First-principles data

At the PBEsol level, V2Ag5Au3 intermetallic (#38) (remark: doubtful) shows a B0 of 139 GPa. At the PBEsol level, In2B5P3As4 (#160) shows an electronic DOS in a window of about ±0.4 eV centered on the Fermi energy of 0.215 states/eV per atom. At the r2SCAN+D3(BJ)-ATM level, CdSnPAs (#24) (under biaxial strain of -1% in the (100) plane) shows a mean atomic volume of 26 Å³ per atom. According to HSE06, barium cadmium oxide (BaCd2O3) (#164) has a computed direct gap Eg,dir of 2.152 eV.